InGa2N3 (space group #8), -1% (100) biaxial strain by PET-OMAD-S+D3(BJ) (machine-learned potential) => atomic volume 12 A^3/atom